First-principles data

formula	symmetry	theory	result
YAu4Zn3	R-3m	r2SCAN meta-GGA	resistivity times mean free path along worst axis 16.8 ×10⁻¹⁶ Ω m²
Sr₃Pd₂Sb₄	C2/m	r2SCAN+rVV10	resistivity times mean free path along worst axis 49.3 ×10⁻¹⁶ Ω m²
Sr2LaCu9	R-3m	r2SCAN meta-GGA	resistivity times mean free path along worst axis 18.6 ×10⁻¹⁶ Ω m²
La₃Ni₂In₃	C2/m	r2SCAN meta-GGA	resistivity times mean free path along worst axis 47.8 ×10⁻¹⁶ Ω m²
CaYAuSi₃	Fmmm	r2SCAN meta-GGA	resistivity times mean free path along worst axis 28.6 ×10⁻¹⁶ Ω m²
Ti₈Rh₇Al₁₅	Imm2	r2SCAN meta-GGA	resistivity times mean free path along worst axis 42.1 ×10⁻¹⁶ Ω m²
La₂Cu₃Ga₂	C2/m	r2SCAN meta-GGA	resistivity times mean free path along worst axis 24.8 ×10⁻¹⁶ Ω m²
Ba3SrAm2Ir2O12	P-4	r2SCAN meta-GGA	resistivity times mean free path along worst axis 75.4 ×10⁻¹⁶ Ω m²; spin polarisation of current 100 %
Ni₃AsP	P2₁/c	r2SCAN meta-GGA	resistivity times mean free path along worst axis 31.9 ×10⁻¹⁶ Ω m²
DyCo2Si2	I4/mmm	r2SCAN meta-GGA	resistivity times mean free path along worst axis 18.5 ×10⁻¹⁶ Ω m²
Co₅Rh	Amm2	r2SCAN meta-GGA	resistivity times mean free path along worst axis 10.2 ×10⁻¹⁶ Ω m²; spin polarisation of current 48 %
AgGa3Sn	P21/m	r2SCAN meta-GGA	resistivity times mean free path along worst axis 14.5 ×10⁻¹⁶ Ω m²
Cu2Ag7	C2/m	r2SCAN meta-GGA	resistivity times mean free path along worst axis 10.2 ×10⁻¹⁶ Ω m²
Zr₂Ni₃P₃	Pnma	r2SCAN meta-GGA	resistivity times mean free path along worst axis 29.5 ×10⁻¹⁶ Ω m²
Zn₄Ga₅Al₂	Immm	r2SCAN meta-GGA	resistivity times mean free path along worst axis 15.3 ×10⁻¹⁶ Ω m²
Ti₁₂ZnGa₃	P4/mmm	r2SCAN meta-GGA	resistivity times mean free path along worst axis 18.0 ×10⁻¹⁶ Ω m²